First-principles data

According to LDA (VWN), TiSnTe4 (P2/m) (+2% uniaxial strain along [010], other dimensions held) has an electronic DOS in a window of about ±0.2 eV centered on the Fermi energy of 0.584 states/eV per atom.
At the DFT-PBE level, Lu1 Nb1 O8 Si2 (I-4m2, tetragonal) (+3% (001) biaxial strain, out-of-plane dimension fixed) shows a ΔE vs. the undeformed cell of 22.92 meV/atom and a ⟨σ∥⟩ (tension positive) of 9.946 GPa.